Calculated properties

non-crystalline HfO2 with 6.7 surface OH groups per square nanometer, reaction [C8H17O3P]H* + Hf(NMe2)4 → [C8H17O3P]Hf(NMe2)3* + HNMe2 (Hf(NMe2)4 = tetrakis(dimethylamido)hafnium) at a full inhibitor layer of octylphosphonic acid (bound by OctPO3H2 + OH* → PC8H17O3* + H* + H2O; 5.0 per nm²), 1.19 nm² supercell, gas pressure 10 Pa by transition-state theory on optB88-vdW//r2SCAN+rVV10 (remark: not checked against measurements; from a constrained structure, not a true saddle; one patch of a glass that a learned potential made; the final products' energy is unknown; the reference layer relaxed to a lower form; with estimated vibrations) -> log₁₀ of the net reaction rate per surface site (s⁻¹) at 150 °C, side reactions ignored -87.9, log₁₀ of the net reaction rate per surface site (s⁻¹) at 250 °C, side reactions ignored -72.6, log₁₀ of the net reaction rate per surface site (s⁻¹) at 350 °C, side reactions ignored -62.2